Simulation summary

| Crystal | Space group | Functional | Electron deformation potential [eV] |
|---|---|---|---|
| Ca<sub>6</sub>Sn<sub>2</sub>NF | #225 | strained cells' levels (r²SCAN, without spin-orbit coupling) | 2.4 |
| MgAl<sub>2</sub>Te<sub>4</sub> | #82 | strained cells' levels (r²SCAN, without spin-orbit coupling) | 1.6 |
| rock salt magnesium monosulfide | #225 | strained cells' levels (r²SCAN, without spin-orbit coupling) | 2.8 |
| ZnIn3AsSe4 | P1 | strained cells' levels (r²SCAN, without spin-orbit coupling) | 2.8 |